Computed values

Q: What does r2SCAN+rVV10 give for Tl5Cu4Sc10S20 (space group P2/m, no. 10)?
A: The atomic volume is 21.2 Å^3/atom.

Task: estimate the r²SCAN result for Sr2MgHfO5 (space group Ima2, no. 46).
Answer: density 5.79 g/cc, signed distance to the hull of all other phases (positive above) 64 meV per atom and atomisation energy per atom 6.16 eV atom⁻¹

Task: estimate the HSE06 result for celestine (SrSO4) (space group Pnma, no. 62).
Answer: E_f -2.31 eV atom⁻¹
Measurements on it find a formation enthalpy of -345 kcal/mol (298 K).

Task: estimate the r²SCAN result for the PrNiRhAs2(103) surface (space group P4/nmm, no. 129).
Answer: surface energy per unit area 1.11 J/m^2

Task: estimate the r²SCAN result for YbPd2Sn (space group Fm-3m).
Answer: E_f -0.80 eV atom⁻¹

Task: estimate the r²SCAN result for Cs6Ta3Ni3Cu2Zn2As10 (space group P-4m2).
Answer: E_f -0.47 eV atom⁻¹

Task: estimate the r²SCAN result for Mg2AuI5 (space group C2/m, no. 12).
Answer: K0 9 GPa

Q: What does r²SCAN give for NaMgCuSi (space group Pmn21)?
A: The magnetization M is 0.00 Bohr magnetons per atom.